## gaseous IrF3(OH)⁻, triplet, anion of: trifluoro(hydroxo)iridium
ωB97X-D3(BJ) results
largest angle subtended at Ir by F and O: 177 deg